Computed values

TiAl<sub>3</sub>(001) [I4/mmm] grown on ZrMo<sub>2</sub>O<sub>8</sub>(001) [C2/c] was studied in r2SCAN+rVV10, where its shortest distance across the interface equals 1.76 Å and its interface dipole (ID) equals -0.848 eV.